Calculated properties

Calculations on Nb3W2Si3 in P63/mcm with DFT-PBE yield a DOS within ~0.4 eV of EF of 0.712 states/eV per atom.
Calculations on Bi-IV with DFT-r2SCAN yield a DOS within ~0.4 eV of EF of 0.538 states/eV per atom.